First-principles data

Task: estimate the r²SCAN result for Hf1 Ta2 W4 (space group P1).
Answer: density ρ 17.26 g/cm3, E_hull (compound itself excluded from the hull) 56 meV per atom, cohesive energy of the solid 7.81 eV per atom and DOS at the Fermi level 0.51 per eV per atom

Q: What does r²SCAN give for Ga2 Ge3 Ru1 Ti3 (space group Amm2)?
A: The E_form is -0.4 eV per atom.

Q: What does r²SCAN give for Co3Zn (space group Fm-3m)?
A: The K_0 is 187 GPa.

Q: What does r²SCAN give for Co1 Fe4 Ir3 (space group Im-3m)?
A: The density ρ is 13.52 g/cm3, the E_hull (compound itself excluded from the hull) is 40 meV per atom, the cohesive energy of the solid is 5.76 eV per atom and the DOS at the Fermi level is 0.80 per eV per atom.